DFT results

Compound & Space group & Theory & Remark & Bulk modulus B [GPa] \\
\hline
Ru5Cu3 & P-6m2 & DFT-PBEsol & - & 254 \\
CdZn$_{3}$SSe$_{2}$Te & Pm & Stillinger-Weber (force field) & - & 72 \\
Nb3V2Cr & Cmmm & DFT-PBEsol & - & 196 \\
Al$_{2}$GaB$_{2}$As$_{5}$ & Imm2 & DFT-PBEsol & - & 90 \\
AuCsH$_{2}$ & R$\bar{3}$m & DFT-PBEsol & doubtful: it relaxed to a cell whose proportions differ from the given one's by over 8% & 8 \\
CoCu$_{2}$SiSe$_{2}$Te$_{2}$ & C2 & PET-OMat-S (machine-learned potential) & not the ground state & 57 \\
GaPdMg$_{5}$ & P4/mmm & DFT-PBEsol & - & 54 \\
LiAgK$_{2}$TeSe & I2$_{1}$2$_{1}$2$_{1}$ & DFT-HSE06 & - & 24 \\
WMoSi4C6 & P3m1 & MACE-MPA-0 (machine-learned potential) & - & 185 \\
AlZn$_{2}$Y$_{4}$Li & R$\bar{3}$m & DFT-PBEsol & - & 56 \\
Pd$_{2}$RhSc & P4/mmm & DFT-HSE06 & - & 169 \\
CuTi$_{3}$ & Pm$\bar{3}$n & DFT (LDA) & - & 146 \\
Zn$_{3}$V & Fm$\bar{3}$m & DFT-PBEsol & - & 114 \\
Ga$_{3}$InSc$_{4}$Sr$_{4}$ & I4mm & DFT-PBEsol & - & 39 \\
Ba4ZnCd & Cmmm & DFT-PBEsol & - & 16 \\
MnTi$_{3}$Nb$_{2}$ & R$\bar{3}$m & HSEsol & - & 174 \\